DFT results

polar orthorhombic (Pca21) ZrO2 with Al on 3.12% of the cation sites and Ta on 3.12% of the cation sites, stress-free, one quasi-random Zr30AlTaO64 cell, lowest unconstrained path found for polarization reversal in 32 formula units; HSE06 on r2SCAN+rVV10 geometries (remark: not checked against measurements); switching barrier 21.2 meV per formula unit